With rVV10, we obtain for boron tribromide [P6₃/m, hexagonal] (4 GPa) a lowest zone-centre optic mode frequency (negative when imaginary) of 52.61 cm^-1.

Calculations on MgZr₃C [Pm3̄m, cubic] with LDA yield a VRH Poisson's ratio of 0.232, a longitudinal sound velocity v_l (polycrystalline) of 6.686 km/s, a polycrystalline shear wave velocity of 3.952 km/s and a θ_D from the mean sound velocity of 493.1 K.